DFT results

CdHgOSe(100) surface [Pca2_1], 13.4 Å thick / DFT (PBEsol) / electron affinity: 5.14 eV
Mg2SiO4(010) surface [Fddd], 11.6 Å thick / HLE17 / electron affinity: 4.08 eV
wolframite-type MgMoO4 [P2/c], (001) surface, 4.9 Å film / r²SCAN+rVV10 / electron affinity: 3.89 eV
K2NiF4-type Sr2TiO4(100) surface, 9.7 Å thick / MS-B86bl / electron affinity: 1.57 eV
CdC4N2H4Cl2(100) surface [C2/m], 5.8 Å thick / DFT-LDA / electron affinity: 4.24 eV
Pb2SnS3, (100) thin film, thickness ≈ 8 Å, indexed as {110} in the underlying cubic cell, Hg substituted for the outermost Pb / rVV10 / electron affinity: 4.87 eV
CuBSe2(010) surface [Pna2_1], 11.0 Å thick / r2SCAN meta-GGA / electron affinity: 3.43 eV
KGdTe4(100) surface [P4/nbm], 10.1 Å thick / HSE06 hybrid DFT / electron affinity: 3.60 eV
SnGeO3 [R-3], two-dimensional crystal, 1L / DFT-LDA / electron affinity: 2.12 eV
SrLaAgSTe2(010) surface [Cmcm], 14.4 Å thick / DFT (PBEsol) / electron affinity: 2.66 eV
RbCaCl3 [P4/mbm], (100) surface, 11.0 Å film / r2SCAN meta-GGA / electron affinity: 1.83 eV
MgCu2SnSe4 [Pmn21], (110) surface, 10.6 Å film / r2SCAN meta-GGA / electron affinity: 4.07 eV
SrSn2Te3(010) surface [C2/m], 13.7 Å thick / r²SCAN+SOC / electron affinity: 4.77 eV
H4NI [P4/nmm], two-dimensional crystal, 1L / rVV10 / electron affinity: 2.54 eV
Cd2OS [Cmc21], (110) surface, 3.5 Å film / MS-B86bl / electron affinity: 3.58 eV
ScCuSe2, (110) thin film, approximately 11 Å thick, indexed in the ordered unit cell, with Te on the outermost Se sites / r2SCAN meta-GGA / electron affinity: 4.28 eV
RhNbO4(010) surface [P2/c], 5.7 Å thick / BEEF-vdW / electron affinity: 6.07 eV
BaCaCdAsBi(100) surface [Cmc2_1], 4.6 Å thick / SG4 / electron affinity: 1.87 eV
Re2SSe3 [P-1], two-dimensional crystal, number of layers: 3 / HISS / electron affinity: 4.02 eV
Al5P4Sb(100) surface [I-4], 13.3 Å thick / HSE06 hybrid DFT / electron affinity: 4.21 eV
SrSnS2(010) surface [Cm], 11.7 Å thick / DFT-LDA / electron affinity: 2.73 eV
Ga2BN3(100) surface [Imm2], 8.8 Å thick / HSE06 hybrid DFT / electron affinity: 2.91 eV
Ba2AuN(11-20) surface [R3m], 6.0 Å thick / BEEF-vdW / electron affinity: 2.38 eV
Sr2HgAsSb(100) surface [Cmc2_1], 6.9 Å thick / HSE06 hybrid DFT / electron affinity: 2.84 eV
HfNbTi2O8(010) surface [Cmmm], 10.0 Å thick / HISS (remark: doubtful) / electron affinity: 5.10 eV
MoReS4 [Pm], sheet, 2 layers / HSE06+D3(BJ) (remark: doubtful) / electron affinity: 4.34 eV
TlCl(001) surface [Fm-3m], 9.5 Å thick / DFT-LDA / electron affinity: 3.19 eV
Hf3TiS5Se3, neutral selenium vacancy (site 1 of 3) in a sheet, simulation box of 36 atoms / r2SCAN meta-GGA / electron affinity: 5.08 eV
tetragonal zircon BiVO4(100) surface, 3.7 Å thick / r2SCAN meta-GGA / electron affinity: 4.04 eV
NaICl2(10-10) surface [P6_3/mmc], 11.4 Å thick / DFT (PBEsol) / electron affinity: 4.66 eV
In6P5As [C2], (100) surface, 12.5 Å film / HISS / electron affinity: 3.84 eV
PbClBr [Pnma], (010) surface, 9.1 Å film / DFT (PBEsol) / electron affinity: 3.64 eV